Computed values

With r2SCAN+rVV10, we obtain for GaNb4Te8 (space group R3m) a mean Bader charge (Ga) of 0.66 e, a mean Bader charge (Nb) of 1.14 e and a mean Bader charge (Te) of -0.65 e. Calculations on Ba2Ag2Al (space group C2/c, no. 15) with r2SCAN meta-GGA yield a mean Bader charge (Ba) of 1.12 e, a mean Bader charge (Ag) of -1.03 e and a mean Bader charge (Al) of -0.17 e.